PdSe6Cl2 (P21/c, no. 14), tellurium incorporated on the chlorine sublattice (TeCl), 12.5% Te
functional: r2SCAN+D3(BJ)
net spin magnetisation per cell: 1 Bohr magnetons
maximum atom-resolved spin moment: 0.304 Bohr magnetons